1. fluorinated bixbyite Y2O3(111) with 3.1 F/nm², ligand transfer F* + TiCl4 → Cl* + TiFCl3, which hands Cl to a top Y atom (originally bonded to 3 O and 3 F), cell area 1.94 nm²: r2SCAN+rVV10 (remark: the saddle covers only part of the step) Cl-Y distance at the transition state (a bond that the reaction forms) 3.40 Å, Ti-F distance at the transition state (a bond that the reaction forms) 2.45 Å, Ti-Cl distance at the transition state (a bond that the reaction breaks) 2.38 Å, F-Y distance at the transition state (a bond that the reaction breaks, shorter of two) 2.19 Å, F-Y distance at the transition state (a bond that the reaction breaks, longer of two) 3.03 Å, lower bound on the transition state's imaginary frequency 108 cm-1